Calculated properties

PBEsol on HSE06 bands+SOC predicts that NaInS₂ (P3̄m1, #164) has a directionally averaged electron mobility at 300 K of 108.4 cm²/(V s), an electron mobility perpendicular to the c axis at 300 K of 120.0 cm²/(V s) and a mobility of electrons parallel to the c axis at T = 300 K of 85.33 cm²/(V s).